Simulation summary

1. Pt2Cu in Pnma, (210) surface: r2SCAN surface energy 1.73 J/m²
2. C2 Nb3 in R-3m: r2SCAN+rVV10 bulk modulus 255 GPa
3. Li2 Si1 Sr1 Te4 in I-42m: r2SCAN+rVV10 magnetic moment 0.00 μB per atom
4. O6 Ra1 Sr1 Ti2 in I4mm: r2SCAN volume 12.9 Å³ per atom